Computed values

According to r²SCAN+rVV10, gamma-zirconium phosphate (Zr(H2PO4)(PO4)·2H2O) has a convex hull distance ΔE_hull of 14 meV per atom, a cohesive energy per atom of 4.95 eV atom⁻¹ and a ρ_calc of 2.48 g/cc. Experiment gives it a density of 2.43 g/cm³ (γ).
At the r²SCAN+rVV10 level, Tl3Dy3PaS8 (R-3m) (remark: 4f levels left out) shows a convex hull distance ΔE_hull of 31 meV per atom, a ρ_calc of 6.38 g/cc and a net magnetic moment excluding 4f moments of 1 μB per formula unit.